First-principles data

When Ti2Nb3Se7Te3 (space group P3m1) is calculated with vdW-DF2, the theoretical band gap is 0.0 eV.
We ran DFT-PBEsol on ordered Al0.8Ga0.2As (space group I-4) and found that its theoretical band gap is 1.3 eV.
When CdSrRb2Sb2 (space group P-4m2) is calculated with HSEsol, the theoretical band gap is 1.0 eV.
We ran HSEsol+SOC on ordered Hf0.2Zr0.8Zn (space group P4/mmm) (uniaxially strained by -0.8% along [100]) and found that its theoretical band gap is 0.0 eV.
When SnCdCu2Te4 (space group I-4) is calculated with DFT-r2SCAN (remark: doubtful: the gap is so narrow that the bands may be crossed or inverted), the theoretical band gap is 0.0 eV.
We ran DFT-HSE06 on Pd20AgAu3 (space group I4/mmm) (+0.8% uniaxial strain along [110]) and found that its theoretical band gap is 0.0 eV.
When TlGaF6 (space group R-3) is calculated with DFT-HSE06, the theoretical band gap is 4.9 eV.
We ran vdW-DF3-opt1 on CdPd7 (space group Fm-3m) (biaxially strained by +2.4% in the (110) plane) and found that its theoretical band gap is 0.0 eV.
When MoTa2Ti (space group P4/mmm) is calculated with DFT-PBEsol, the theoretical band gap is 0.0 eV.
We ran DFT-HSE06 on Al3Rh2 (space group I4/mmm) and found that its theoretical band gap is 0.0 eV.
We ran DFT (LDA) on RhCrMo2N (space group P4/mmm) and found that its theoretical band gap is 0.0 eV.
We ran RS-DDH on WInN3 (space group Pmc21) (with the lattice vectors of YWN3) and found that its theoretical band gap is 1.1 eV.